DFT results

## reaction Ru(acac)2(CO)2(g) + 2 SiH(CH3)3(g) → Ru(s) + 2 SiH3OC(CH3)(CHC(CH3)(O))(g) + 7/2 C2H4(g) + CO2(g), acac: acetylacetonate
r2SCAN+rVV10//rev-vdW-DF2 results
remark: this method missed its lab check, putting depositions too far uphill
reaction energy without zero-point or thermal corrections: 5.48 eV
Gibbs free energy change at 200 °C for gaseous reactants and products each at 1 bar: 2.71 eV
Gibbs free energy change at 300 °C for gaseous reactants and products each at 1 bar: 2.22 eV
Gibbs free energy change at 400 °C for gaseous reactants and products each at 1 bar: 1.73 eV

## reaction Ir(C2H4)2Cp(g) + 5/4 CH3OH(g) → Ir(s) + 9/2 C2H4(g) + 5/4 CO(g)
optB88-vdW//rev-vdW-DF2 results
remark: this method missed its lab check, putting depositions too far uphill
reaction energy without zero-point or thermal corrections: 1.52 eV
Gibbs free energy change at 200 °C for gaseous reactants and products each at 1 bar: -1.47 eV
Gibbs free energy change at 300 °C for gaseous reactants and products each at 1 bar: -2.03 eV
Gibbs free energy change at 400 °C for gaseous reactants and products each at 1 bar: -2.58 eV

## reaction Rh(acac)3(g) + 3/2 BH3(g) → Rh(s) + 3/2 BH2OC(CH3)(CHC(CH3)(O))(g) + 3/2 Hacac(g), Hacac: acetylacetone (enol), acac: acetylacetonate
optB88-vdW//rev-vdW-DF2 results
remark: this method missed its lab check, putting depositions too far uphill
reaction energy without zero-point or thermal corrections: -3.08 eV
Gibbs free energy change at 200 °C for gaseous reactants and products each at 1 bar: -3.56 eV
Gibbs free energy change at 300 °C for gaseous reactants and products each at 1 bar: -3.67 eV
Gibbs free energy change at 400 °C for gaseous reactants and products each at 1 bar: -3.78 eV

## reaction Ni(acac)2(g) + 4 SiH2Cl2(g) → NiSi2(s) + 2 CH3C(O)CHCCH2(g) + 2 SiCl2(g) + H2(g) + 4 HCl(g) + 2 H2O(g), acac: acetylacetonate
RPBE//rev-vdW-DF2 results
remark: this method missed its lab check, putting depositions too far uphill
reaction energy without zero-point or thermal corrections: 7.24 eV
Gibbs free energy change at 200 °C for gaseous reactants and products each at 1 bar: 2.50 eV
Gibbs free energy change at 300 °C for gaseous reactants and products each at 1 bar: 1.59 eV
Gibbs free energy change at 400 °C for gaseous reactants and products each at 1 bar: 0.67 eV

## reaction Co(tmeda)Cl2(g) + 3 SiH3N(CH3)2(g) → CoSi2(s) + tmeda(g) + 3 CH3NCH2(g) + SiCl2(g) + 6 H2(g), tmeda: tetramethylethylenediamine
r2SCAN+rVV10//rev-vdW-DF2 results
remark: this method missed its lab check, putting depositions too far uphill
reaction energy without zero-point or thermal corrections: 4.85 eV
Gibbs free energy change at 200 °C for gaseous reactants and products each at 1 bar: -0.17 eV
Gibbs free energy change at 300 °C for gaseous reactants and products each at 1 bar: -1.04 eV
Gibbs free energy change at 400 °C for gaseous reactants and products each at 1 bar: -1.92 eV

## formation of solid MoSi₂ from Mo(PF₃)₆(g), 2 SiHCl₃(g) and 2 H₂(g) with release of 6 PF₃(g) and 6 HCl(g)
rev-vdW-DF2 results
remark: this method missed its lab check, putting depositions too far uphill
reaction energy without zero-point or thermal corrections: 6.08 eV
Gibbs free energy change at 200 °C for gaseous reactants and products each at 1 bar: 0.40 eV
Gibbs free energy change at 300 °C for gaseous reactants and products each at 1 bar: -0.69 eV
Gibbs free energy change at 400 °C for gaseous reactants and products each at 1 bar: -1.76 eV

## overall ALD reaction Mo(CH₂CHCHCH₂)₃(g) + 3 CH₃CH(CH₃)OH(g) → Mo(s) + 3 CH₃C(CH₃)O(g) + 6 C₂H₄(g)
RPBE//rev-vdW-DF2 results
remark: this method missed its lab check, putting depositions too far uphill
reaction energy without zero-point or thermal corrections: 0.44 eV
Gibbs free energy change at 200 °C for gaseous reactants and products each at 1 bar: -4.40 eV
Gibbs free energy change at 300 °C for gaseous reactants and products each at 1 bar: -5.31 eV
Gibbs free energy change at 400 °C for gaseous reactants and products each at 1 bar: -6.21 eV

## reaction TiCpCl3(g) + 7/2 SiH4(g) → TiSi2(s) + 3/2 SiCl2(g) + 5/2 C2H4(g) + 9/2 H2(g)
rev-vdW-DF2 results
remark: this method missed its lab check, putting depositions too far uphill
reaction energy without zero-point or thermal corrections: 2.36 eV
Gibbs free energy change at 200 °C for gaseous reactants and products each at 1 bar: -0.13 eV
Gibbs free energy change at 300 °C for gaseous reactants and products each at 1 bar: -0.66 eV
Gibbs free energy change at 400 °C for gaseous reactants and products each at 1 bar: -1.19 eV

## reaction 3 Mo(PF3)6(g) + 2 Si2Cl6(g) → Mo3Si(s) + 3 SiCl4(g) + 18 PF3(g)
r2SCAN+rVV10//rev-vdW-DF2 results
remark: this method missed its lab check, putting depositions too far uphill
reaction energy without zero-point or thermal corrections: 11.43 eV
Gibbs free energy change at 200 °C for gaseous reactants and products each at 1 bar: -2.28 eV
Gibbs free energy change at 300 °C for gaseous reactants and products each at 1 bar: -4.85 eV
Gibbs free energy change at 400 °C for gaseous reactants and products each at 1 bar: -7.36 eV

## reaction Co(CH2CHCH2)(CO)3(g) → Co(s) + C2H4(g) + 1/2 C2H2(g) + 3 CO(g)
r2SCAN+rVV10//rev-vdW-DF2 results
remark: this method missed its lab check, putting depositions too far uphill
reaction energy without zero-point or thermal corrections: 3.86 eV
Gibbs free energy change at 200 °C for gaseous reactants and products each at 1 bar: 1.16 eV
Gibbs free energy change at 300 °C for gaseous reactants and products each at 1 bar: 0.65 eV
Gibbs free energy change at 400 °C for gaseous reactants and products each at 1 bar: 0.15 eV